Computed values

Calculations on interstitial O (O_i) in silicon-I (charge 0, C2 symmetry, local vibrational mode: the 2nd highest of 2, mostly of atoms other than the defect's O) with RPBE at r²SCAN's lattice yield a vibrational wavenumber in the harmonic approximation using a cell with 64 sites and a single k point of 603 1/cm.
With r²SCAN+rVV10, we obtain for the band of the Si-O stretch of OH bonded to Hf and Si (mixed with the motion of the slab's own bonds; one mode per cell) at the reacting site after the step O-H* + HfBr4 → O-HfBr3* + HBr on α-cristobalite SiO2(101) with 4.9 single silanols per nm² (1.6 nm² cell) (remark: such values missed their lab check in r2SCAN+rVV10; the product may have lower forms; less sure, as it couples to atoms that were held) a harmonic frequency ω of 825 1/cm and a harmonic frequency with H replaced by D of 808 1/cm.
With DFT-r2SCAN, we obtain for a C–C defect pair (C_N–C_Si) in β-silicon nitride in No. 176 (charge 0, Cs symmetry, local vibrational mode: the highest of 3, in a phonon gap) (remark: its lab check passed, but had no case like this; may lie within the host's longitudinal optical band) a harmonic frequency ω of 768 1/cm, a wavenumber ν̃ in the harmonic approximation with both defect C atoms labelled with C-13 instead of C-12 of 765 1/cm and a harmonic wavenumber after ¹⁴N → ¹⁵N isotope substitution at an N site 1.55 Å from the defect C atom of 765 1/cm.